First-principles data

1. near-interface Hf_In in an a-HfO2/a-In2O3 stack, 3.0 Å into the amorphous In2O3 from interface 1, at a site bonded to 6 O, Fermi level at the VBM of amorphous In2O3, against hcp Hf and tetragonal In: DFT (r2SCAN) (remark: one site in one model; includes a wider rearrangement of the stack; not converged with the cell's size; not checked against measurements) formation energy, charge state +3 -8.05 eV